Computed values

The (11-20) surface of VNbCN (space group P3m1) (8.7 Å film) was studied in AM05 (remark: doubtful: it includes the strain energy of another functional's geometry), where its surface energy γ equals 2.88 J/m2.

the vacancy-ordered double perovskite Cs₂ZrI₆(111) surface (t_film = 20.0 Å) was studied in r²SCAN, where its surface energy γ equals 0.06 J/m2.

The (11-20) surface of MgSnSSe (space group R3m) (3.9 Å film) was studied in LDA, where its surface energy γ equals 0.33 J/m2.

The (100) surface of Co2NiSi6 (space group Immm) (3.8 Å film) was studied in vdW-DF-cx (remark: doubtful: it includes the strain energy of another functional's geometry), where its surface energy γ equals 1.96 J/m2.

Within PBEsol, the N1 Zr1(101̄0) surface (space group P6₃/mmc, no. 194) (t_film = 5.5 Å) is found to have a surface energy γ of 2.29 J/m2.

Within PBEsol, the (010) surface of Ga2Al3 (space group C2/m) (10.3 Å film) (remark: doubtful: it includes the strain energy of another functional's geometry) is found to have a surface energy γ of 0.95 J/m2.

Within LDA, the ordered In₀.₅Ga₀.₅Sb(112̄0) surface (space group P3m1, no. 156) (t_film = 11.1 Å) is found to have a surface energy γ of 0.50 J/m2.

the Pd1 Pt1 Si2(010) surface (space group Pmc2₁, no. 26) (t_film = 18.0 Å) was studied in PBEsol, where its surface energy γ equals 2.24 J/m2.

Within PBEsol, the (001) surface of VO2 (space group Pnma) (12.6 Å film) is found to have a surface energy γ of 1.09 J/m2.

The (11-20) surface of Pb3CdS4 (space group R-3m) (6.1 Å film) was studied in PET-OMat-S (machine-learned potential), where its surface energy γ equals 0.40 J/m2.

Within PBEsol, the beta-Ag₂Te(010) surface (space group P2₁/c, no. 14) (t_film = 8.8 Å) is found to have a surface energy γ of 0.33 J/m2.

the Ga2 Ge2 O7(001) surface (space group C2/c, no. 15) (t_film = 9.3 Å) was studied in LDA (remark: doubtful: it includes the strain energy of another functional's geometry), where its surface energy γ equals 1.06 J/m2.

Within PBE, the ordered W₀.₅Mo₀.₅GeSi(110) surface (space group P4mm, no. 99) (t_film = 7.0 Å) is found to have a surface energy γ of 1.90 J/m2.

The (11-20) surface of Cs2PtC2 (space group P-3m1) (11.5 Å film) was studied in PBE, where its surface energy γ equals 0.23 J/m2.

Measurements on Ni (Fm-3m) find a mean surface energy of 2.28 J/m² (solid-vapor surface). Within PET-OMat-S (machine-learned potential), the fcc Ni(001) surface (t_film = 7.0 Å) is found to have a surface energy γ of 2.45 J/m2.

Within PET-OMat-S (machine-learned potential), the orthorhombic PdSi(100) surface (t_film = 11.2 Å) is found to have a surface energy γ of 1.37 J/m2.